Calculated properties

| formula | space group | method | remark | enthalpy of mixing ΔH_mix from the I4/mmm end members Pd8Si and Pt8Si [meV atom⁻¹] |
|---|---|---|---|---|
| Pd5Pt3Si | Imm2 | GGA-PBEsol | doubtful: the cell and its end members may not have kept one structure | -8.332 |